Computed values

| compound | space group | theory | remark | heat of formation [eV per atom] |
|---|---|---|---|---|
| SnTi2SiO8 | Cmm2 | GGA-PBE | doubtful: it includes the strain energy of another functional's geometry | -2.40 |
| Y2HfZrO7 | Cm, No. 8 | MACE-MPA-0 (machine-learned potential) | - | -3.54 |